Computed values

Q: What does PBE give for Ge3LaPt (space group I4mm)?
A: The energy of formation is -0.75 eV/atom.

Q: What does r2SCAN give for rhenium diboride (space group P63/mmc)?
A: The density is 12.95 g/cm³, the cohesive energy is 6.75 eV/atom and the states at Fermi level is 0.338 per eV per atom.
As measured, ReB2 (hexagonal, P63/mmc) has a density of 12.68 g/cm³ (theoretical density from lattice).

Task: estimate the r2SCAN result for ThCr2Si2-type Co2LaP2.
Answer: energy of formation -1.01 eV/atom

Q: What does ΔSCF r2SCAN with transition dipole from the orbitals give for OV⁰ in 3C-SiC with back C at (−1, −1, 0)% strain?
A: The radiative lifetime is 23.8 ns.

Task: estimate the PBE result for Au/Pd(100) (T = 400 K, F = 0.1 ML/s).
Answer: terrace barrier 0.594 eV and descent barrier 0.502 eV

Task: estimate the PBE result for NaCl-type zirconium monosulfide.
Answer: energy of formation -1.39 eV/atom

Q: What does r2SCAN+rVV10 give for Ba3BiN (space group P63/mmc)?
A: The net moment is 0.00 μB/atom.

Q: What does PBEsol give for As3CsNaRu3 (space group P4mm)?
A: The density is 6.37 g/cm³ and the states at Fermi level is 0.35 per eV per atom.